When a neutral Al interstitial in RuAl5 in I4/mcm (24-atom cell, Ru-rich) is calculated with HSE06 (remark: doubtful: it includes the strain energy of another functional's geometry), the energy of formation is 1.48 eV.
When the neutral Se vacancy (site 6 of 6) in a sheet of ordered Hf0.75Zr0.25S0.5Se1.5 (36-atom cell, chemical potentials of the pure elements) is calculated with r²SCAN+rVV10 (remark: doubtful), the energy of formation is 3.59 eV.
We ran HSE06 on a neutral Ca self-interstitial in orthorhombic CaMn2NAs in Cmcm (30-atom cell, chemical potentials of the pure elements) (remark: doubtful: it includes the strain energy of another functional's geometry) and found that its energy of formation is 5.69 eV.
We ran AM05 on the neutral Se vacancy in a sheet of CaMgP2Se6 (30-atom cell, chemical potentials of the pure elements) (remark: doubtful: it includes the strain energy of another functional's geometry) and found that its energy of formation is 1.05 eV.
When a neutral Co antisite on the Rh site in tetragonal TaRhCoZn in I-4m2 (32-atom cell, chemical potentials of the pure elements) is calculated with r²SCAN+rVV10, the energy of formation is 0.98 eV.
We ran HSE06 on the neutral Rh vacancy (site 4 of 4) in tetragonal Ta2MoRh9 in P4/mmm (48-atom cell, chemical potentials of the pure elements) (remark: doubtful: it includes the strain energy of another functional's geometry) and found that its energy of formation is 3.14 eV.
When a neutral In vacancy in TiCu9In2 in C2/m (36-atom cell, from the pure elements) is calculated with PET-MAD-S 1.6 (machine-learned potential), the energy of formation is 1.48 eV.
We ran r²SCAN+rVV10 on the neutral Sb vacancy (next to 2 Fe and 8 Ti) in monoclinic Ti10FeSb5 in C2 (32-atom cell, chemical potentials of the pure elements) (remark: doubtful: it includes the strain energy of another functional's geometry) and found that its energy of formation is 3.98 eV.
When a neutral Fe-on-Ag antisite (site 2 of 2) in FeAg2ZnO4 in P2/m (32-atom cell, from the pure elements) is calculated with PBEsol (remark: doubtful), the energy of formation is 0.18 eV.
When the neutral Sc vacancy in orthorhombic ScGaAlN3 in Cmc21 (24-atom cell, chemical potentials of the pure elements) is calculated with MACE-MPA-0 (machine-learned potential), the energy of formation is 7.89 eV.
We ran r²SCAN+rVV10 on the neutral Te vacancy (site 2 of 8) in trigonal W2TiMoTe8 in P3m1 (36-atom cell, chemical potentials of the pure elements) and found that its energy of formation is 2.48 eV.
We ran LDA on the neutral Al vacancy (site 1 of 3) in tetragonal ordered In0.25Al0.75As in P-4m2 (32-atom cell, chemical potentials of the pure elements) (remark: doubtful: it includes the strain energy of another functional's geometry) and found that its energy of formation is 4.04 eV.